DFT results

Task: estimate the MS0 result for orthorhombic titanium arsenide (Ti2As) [Pnma, orthorhombic].
Answer: mean density of states in a window of roughly ±0.4 eV centred on E_F 0.749 states/eV per atom